| Compound | Space group | System | Functional | Result | lab value |
|---|---|---|---|---|---|
| MnCo2Al4 | R-3m | - | GGA-PBEsol | max. current spin polarization P_max over all directions (e–ph scattering only) 0.00 %; abs(mean current spin polarization), e–ph scattering only 0.00 %; smallest principal value of the phonon-limited resistivity tensor at 300 K 10.93 μΩ-cm | - |
| CdSnP14 | Pnma | - | Boltzmann equation in r2SCAN | r2SCAN BTE coherent share of κ_lat at 300 K 5.00 %; mean fractional phonon linewidth at T = 300 K from r²SCAN Boltzmann transport calculations 1.20 %; isotropic average of the lattice thermal conductivity at 300 K at the r2SCAN level 3.39 W m⁻¹ K⁻¹ | - |
| Si | Imma | - | r2SCAN, without spin-orbit coupling, averaged at 300 K, over all directions | mean hole effective mass mh* 0.38 mₑ | Si (Fd-3m): hole mass 0.54 m_e |
| NiCr2GeO6 | R3 | - | r2SCAN+U | formation energy -2.00 eV/atom | - |
| YCuSnSe3 | R3m | carriers: holes, per-atom: 0.05 | r²SCAN | superconducting Tc at 0.05 holes/atom (r2SCAN) 0.0 K; r2SCAN-based critical temperature for superconductivity in anisotropic theory under p-type doping of 0.05 holes per atom 0.0 K; e-ph coupling parameter for 0.05 doped holes per atom using the r²SCAN functional 0.18; r2SCAN ωln for hole doping of 0.05 per atom 10.8 meV | - |
| Na2(H2O2)(PF6)2 | P-1 | - | r2SCAN+rVV10 | B0 19 GPa | - |
| YTa2O5N(010) | Pc | - | r²SCAN | E_surf 1.83 J/m² | - |
| In5Ta5O4(CN2)F20 | P4mm | - | HSE | computed minimum vertical gap between the valence and conduction bands 4.18 eV; computed fundamental gap including spin–orbit effects 4.02 eV; crystal density 4.23 g/cm^3; ΔE vs. competing phases 28 meV/atom | - |
| K2ZnSiS4(001) | Fddd | - | r²SCAN | valence band maximum below the vacuum level 5.05 eV | - |
| BaAgP3 | P212121 | (001) surface | r²SCAN | E_surf 0.46 J/m² | - |
| Rh3AlBi2 | P-62m | spin-orbit: if heavy | the Boltzmann equation for a metal (on r2SCAN's electron-phonon coupling, with PBEsol's spin-orbit correction) | ρph(300 K) from r2SCAN with any SOC correction 26.46 μΩ-cm; smallest principal value of the phonon-limited resistivity tensor at 300 K 10.15 μΩ-cm; resistivity anisotropy ρ_max/ρ_min 13.30; electronic mean free path ℓ at T = 300 K from r²SCAN, with any spin–orbit coupling correction included 5.2 nm; Drude relaxation time at 300 K (r2SCAN, with any spin-orbit correction) 8.6 fs; ρ(300 K) for 8 nm × 8 nm wire (r2SCAN, SOC-corrected where applicable) 12.1 μΩ-cm | - |
| Rb4Mg3Hg3Te8 | P-1 | - | r2SCAN+rVV10 | magnetization M 0.00 μB per atom | - |